Calculated properties

Crystal	Case	Method	Remark	ΔBE(Hf 4f7/2) vs. the substrate peak [eV]
fluorinated monoclinic HfO2(001), with 7.6 bridging F per nm²	surface Hf atom (bonded to 4 O and 2 F, and to N of the adsorbate; 0.9 Å below the adsorbate-free surface's top heavy atom; one of 2 alike) beside intact adsorbed Hf(NMe2)4, coverage 0.95 per nm²	PBEsol ΔSCF on r2SCAN+rVV10 geometries	its lab check passed, but had no case like this; one of several forms of this termination; the surface is metastable, as it has a lower form; less sure for a transition metal in a compound	-0.07